Calculated properties

We ran r2SCAN on ZrSnO3 [No. 160] and found that its shear modulus is 47 GPa and its Young's modulus is 125 GPa.

We ran r2SCAN on PbTaS3 [No. 62] and found that its root-mean-square Fermi velocity is 3.09 10⁵ m/s, its plasma frequency along a is 0.64 eV, its plasma frequency along b is 3.56 eV and its plasma frequency along c is 0.87 eV.

When RbNaMgSb [No. 129] is calculated with r2SCAN, the contrast of the reflectance between polarisations at 555 nm is 33 points.

We ran G0W0@r2SCAN on Cs2Cu2GeTe4 [No. 72] (start: r²SCAN) and found that its least direct gap by G0W0 from r2SCAN is 1.20 eV and its excess of the least direct gap over the band gap by G0W0 from r2SCAN is 0.11 eV.